Simulation summary

formula	space group	theory	softest optical mode frequency at q = 0 (negative if unstable) [1/cm]	lattice thermal conductivity at 300 K, averaged over x, y and z [W/m·K]	κl,avg (300 K, no isotope scattering) [W/m·K]
ordered Si₀.₅Ge₀.₅O₂	Cmmm	GGA-PBEsol	181.5	49.73	52.16